| compound | case | method | remark | log10 of the rate constant from the adsorbed state in s⁻¹ at 250 °C |
|---|---|---|---|---|
| amorphous SiO2 with 4.1×10¹⁴ OH/cm² | reaction O-H* + HfCp2Cl2 → O-Hf(C5H5)Cl2* + CpH (HfCp2Cl2 = dichlorobis(cyclopentadienyl)hafnium) at a full inhibitor layer of acetic acid (bound by AcOH + OH* → C2H3O2* + H2O; 3.4 per nm²), 1.45 nm² surface unit cell, gas-phase pressure of 10 Pa | transition-state theory on HSE06-D3(BJ)//r²SCAN+rVV10 | not checked against measurements; a spectator ligand has slipped on or left its metal; one patch of a glass that a learned potential made; the slab has a lower form; with estimated vibrations | -24.1 |
| amorphous Si3N4 surface with 4.3 NH2 nm⁻² and 4.3 NH nm⁻² | reaction Mo(CO)6 → Mo(CO)5* + CO at a full inhibitor layer of 1,2,4-triazole (bound by triazole + NH2* → C2H2N3* + NH3; 3.4 per nm²), 1.16 nm² surface unit cell, gas-phase pressure of 10 Pa | transition-state theory on ωB97M-V//r²SCAN+rVV10 | not checked against measurements; its edge-sharing tetrahedra may be unusually reactive; one patch of a glass that a learned potential made; the slab has a lower form; with estimated vibrations | -2.9 |
| bare ruthenium(0001) | reaction [C5H9O2]* + HfCp(NMe2)3 → NMe2* + [C5H9O2]Hf(C5H5)(NMe2)2* (HfCp(NMe2)3 = (cyclopentadienyl)tris(dimethylamido)hafnium) at a full inhibitor layer of pivalic acid (bound by tBuCOOH → C5H9O2* + ½ H2; 3.8 per nm²), less one molecule per cell,, 1.57 nm² surface unit cell, gas-phase pressure of 10 Pa | transition-state theory on optB88-vdW//r²SCAN+rVV10 | not checked against measurements; from a constrained structure, not a true saddle; with estimated vibrations | -17.3 |
| amorphous Al2O3 with 7.2×10¹⁴ OH/cm² | reaction O-[C3H9Si]* + GaMe3 → O-GaMe2* + [C3H9Si]Me (GaMe3 = trimethylgallium) at a full inhibitor layer of (dimethylamino)trimethylsilane (bound by SiMe3(NMe2) + H* → SiC3H9* + C2H7N; 2.7 per nm²), 1.11 nm² surface unit cell, gas-phase pressure of 10 Pa | transition-state theory on rev-vdW-DF2//r²SCAN+rVV10 | not checked against measurements; one patch of a glass that a learned potential made; the slab has a lower form; with estimated vibrations | -8.5 |